DFT results

Calculations on gaseous HCOF (name: formyl fluoride) with ωB97M-V//ωB97X-D3(BJ) yield an O 2p contribution to the hole orbital after ionisation without geometry relaxation of 78 %, a F 2p contribution to the hole orbital after ionisation without geometry relaxation of 9 %, a H 1s contribution to the hole orbital after ionisation without geometry relaxation of 9 % and an RMS radius of the vertically ionized orbital of 1.2 Å.